First-principles data

1. amorphous HfO2 with 6.7 OH per nm², reaction O-H* + HfCp(NMe2)3 → O-Hf(C5H5)(NMe2)2* + HNMe2 (HfCp(NMe2)3 = (cyclopentadienyl)tris(dimethylamido)hafnium) at a full inhibitor layer of trimethoxy(phenyl)silane (bound by SiPh(OMe)3 + H* → SiC8H11O2* + CH4O; 2.5 per nm²), less one molecule per cell,, 1.19 nm² cell: rev-vdW-DF2//r²SCAN+rVV10 (remark: not checked against measurements; a surface atom is drawn up, over an unknown barrier; an unconfirmed saddle; one patch of a glass that a learned potential made; the reference layer relaxed to a lower form; the top may be a constrained point on the way into the layer) ETS relative to the separated reactants 0.51 eV, activation barrier relative to the adsorbed state 1.46 eV, shift of the transition-state energy by the inhibitor, inhibited less uninhibited surface, each at its best site 1.91 eV
2. clean TiN(100), reaction [C2H5S]* + Ru(tmm)(CO)3 → [C2H5S]Ru(tmm)(CO)2* + CO (Ru(tmm)(CO)3 = tricarbonyl(trimethylenemethane)ruthenium) at a full inhibitor layer of diethyl sulfide (bound by Et2S → C2H5S* + C2H5*; 2.2 per nm²), less one molecule per cell,, 1.78 nm² cell: optB88-vdW//r²SCAN+rVV10 (remark: not checked against measurements; a spectator ligand has slipped on or left its metal; an unconfirmed saddle; the top may be a constrained point on the way into the layer) ETS relative to the separated reactants 0.39 eV, activation barrier relative to the adsorbed state 1.55 eV